Simulation summary

PBE+D3(BJ) predicts that a sheet of SnSSe (P2/m) (2 layers) has a cleavage energy Ecl of 0.3 J/m2.